Calculated properties

When TiV2NbO8 [Cmmm] (-0.5% biaxial strain in the (001) plane) is calculated with PBEsol, the density of states within about 0.4 eV of the Fermi energy is 0.452 states/eV per atom, the spin polarisation of the electronic states near the Fermi level is 85.86 %, the maximum local spin moment is 1.295 Bohr magnetons, the E(ε) − E(0) is 0.729 meV atom⁻¹ and the mean in-plane stress σ_∥ (positive = tensile) is -1.989 GPa.

We ran PBEsol on B27 titanium monosilicide and found that its density of states within about 0.4 eV of the Fermi energy is 0.398 states/eV per atom.

We ran r2SCAN+D4 on Ga3B3N5As [#156] (biaxially strained by -2.4% in the (0001) plane) (remark: doubtful) and found that its density of states within about 0.4 eV of the Fermi energy is 0.108 states/eV per atom.

When nickel diselenide [#205] (biaxially strained by +1.5% in the (111) plane) is calculated with LDA, the density of states within about 0.4 eV of the Fermi energy is 0.615 states/eV per atom.